DFT results

Compound, Space group, Case, Theory, Remark, Result
monoclinic PtTeSe4, "C2/m, no. 12", Pm_Pt defect, hybrid DFT (HSE06), 4f levels left out, charge-state transition level (0/-) referenced to the VBM 0.00 eV; charge-state transition level (0/-) under the CBM 0.43 eV
orthorhombic Cs2RbInP2, "Ibam, no. 72", O_P defect, r2SCAN+rVV10 with HSE06 band edges, further charges may be stable, charge-state transition level (+/-) referenced to the VBM 1.39 eV; charge-state transition level (+/-) under the CBM 0.17 eV
SrZn2Sb2, P-3m1, Sb vacancy, r2SCAN+rVV10 with HSE06 band edges, further charges may be stable, charge-state transition level (+/0) referenced to the VBM 0.37 eV; charge-state transition level (+/0) under the CBM 0.01 eV
hexagonal CaCuSb, "P6_3/mmc, no. 194", Li_Ca defect, r2SCAN with HSE06 band edges, -, charge-state transition level (0/-) referenced to the VBM 0.01 eV; charge-state transition level (0/-) under the CBM 0.29 eV
monoclinic MgSO4·H2O, "C2/c, no. 15", O_i defect, hybrid DFT (HSE06), -, charge-state transition level (2+/+) referenced to the VBM 0.71 eV; charge-state transition level (2+/+) under the CBM 6.97 eV; charge-state transition level (+/0) referenced to the VBM 1.20 eV; charge-state transition level (+/0) under the CBM 6.47 eV; charge-state transition level (0/-) referenced to the VBM 3.89 eV; charge-state transition level (0/-) under the CBM 3.78 eV
AlN, -, B_N defect, hybrid DFT (HSE06), -, charge-state transition level (-/2-) referenced to the VBM 3.64 eV; charge-state transition level (-/2-) under the CBM 1.96 eV
orthorhombic C6H7N3O3, "P2_12_12_1, no. 19", "V_H defect, 4a position with (x, y, z) = (0.05, 0.38, 0.37)", DD-RSH-CAM, -, charge-state transition level (+/0) referenced to the VBM 2.87 eV; charge-state transition level (+/0) under the CBM 4.97 eV; charge-state transition level (0/-) referenced to the VBM 5.22 eV; charge-state transition level (0/-) under the CBM 2.62 eV
cubic MgHg3Te4, "P-43m, no. 215", Pm_Hg defect, r2SCAN+rVV10 with HSE06 band edges, 4f levels left out, charge-state transition level (+/0) referenced to the VBM 0.76 eV; charge-state transition level (+/0) under the CBM 0.00 eV
tetragonal Cu2GaBS4, "I-4, no. 82", Si_Ga defect, r2SCAN with HSE06 band edges, -, charge-state transition level (+/-) referenced to the VBM 2.13 eV; charge-state transition level (+/-) under the CBM 0.95 eV; charge-state transition level (-/3-) referenced to the VBM 2.89 eV; charge-state transition level (-/3-) under the CBM 0.19 eV
fergusonite LaNbO4, "C2/c, no. 15", V_Nb defect, r2SCAN with HSE06 band edges, -, charge-state transition level (3+/2+) referenced to the VBM 0.39 eV; charge-state transition level (3+/2+) under the CBM 4.97 eV; charge-state transition level (0/-) referenced to the VBM 2.15 eV; charge-state transition level (0/-) under the CBM 3.22 eV; charge-state transition level (-/5-) referenced to the VBM 2.42 eV; charge-state transition level (-/5-) under the CBM 2.95 eV
monoclinic HfO2, "P2_1/c, no. 14", Sc_Hf–N_O complex, DFT (r2SCAN), N_O–Sc_Hf(+4) has rearranged away from the named sites; N_O–Sc_Hf(+3) has rearranged away from the named sites, charge-state transition level (4+/3+) referenced to the VBM 0.23 eV
tetragonal BeAl2SiN4, "I-42m, no. 121", P_Si defect, hybrid DFT (HSE06), -, charge-state transition level (+/0) referenced to the VBM 4.62 eV; charge-state transition level (+/0) under the CBM 0.07 eV